With PBEsol+DMFT, we obtain for BaSrPt2Ni2 (Imm2, No. 44) a calculated E_gap of 0.00 eV.
With HSE, we obtain for KHClI (Pm) (at 2 GPa) a calculated E_gap of 4.56 eV.
Calculations on KLi2F3 (Immm) (+1.6% biaxial strain in the (010) plane) with HISS yield a calculated E_gap of 10.50 eV.
With HSE, we obtain for Cd4S3Se (Cm) a calculated E_gap of 1.95 eV.
Calculations on MgScCuSn (F-43m) with SOGGA11 yield a calculated E_gap of 0.00 eV.
Calculations on CsKOsO4 (I-4) with HSE yield a calculated E_gap of 2.62 eV.
Calculations on A15 Ti3Hg with r²SCAN yield a calculated E_gap of 0.00 eV.
Calculations on RbCsS (F-43m) with r²SCAN yield a calculated E_gap of 2.29 eV.
Calculations on SrInCuS3 (Cmcm, No. 63) (fixed SrYCuS3 cell) with HSE yield a calculated E_gap of 1.44 eV.
With SOGGA, we obtain for HfGeS2 (R-3m) a calculated E_gap of 0.00 eV.
With r²SCAN, we obtain for CaScAu2Ga2 (P-3m1) (at 2 GPa) a calculated E_gap of 0.00 eV.
Calculations on Hg6S2Te3Se (Cm, No. 8) with DFT-LDA yield a calculated E_gap of 0.00 eV.
Calculations on rock salt TaC (Fm-3m, No. 225) ([110] axis strained uniaxially by +4.5%) with HSEsol yield a calculated E_gap of 0.00 eV.
With HSE, we obtain for Sc4YN5 (I4/m, No. 87) a calculated E_gap of 0.99 eV.
Calculations on LaAg4Zn2 (I4/mmm, No. 139) (fixed LaAg4Al2 cell) with HSE yield a calculated E_gap of 0.00 eV.
Calculations on ZrS2 (R-3m, No. 166) with optB88-vdW yield a calculated E_gap of 0.75 eV. In experiments on ZrS2 (P-3m1), the band gap is 1.82 eV.
With HSE12s, we obtain for HfZr3N4 (Pmmm, No. 47) a calculated E_gap of 0.00 eV.
With HSE, we obtain for CuAu2AsTe4 (I-42m, No. 121) a calculated E_gap of 0.00 eV.
Calculations on Na2BaS2 (I4/mmm, No. 139) with HSE yield a calculated E_gap of 3.33 eV.
Calculations on Sn9Si (R3m) (+1% biaxial strain in the (0001) plane) with HSE yield a calculated E_gap of 0.00 eV.
Calculations on GeSiO4 (Cmmm) with GLLB-SC yield a calculated E_gap of 5.52 eV.
With DD-RSH-CAM+SOC, we obtain for FrLi3S2 (P-3m1, No. 164) a calculated E_gap of 5.03 eV.
With rVV10, we obtain for GaB4As3Sb2 (R3m, No. 160) a calculated E_gap of 0.00 eV.
With HSE, we obtain for Ge4TeSeS4 (P1, No. 1) (remark: doubtful: it relaxed to a cell whose proportions differ from the given one's by over 8%) a calculated E_gap of 2.52 eV.